Q: What does r²SCAN give for a (101̄1)-oriented surface of Re₃B₄ in P6₃/mmc?
A: The surface energy σ is 3.57 J m-2.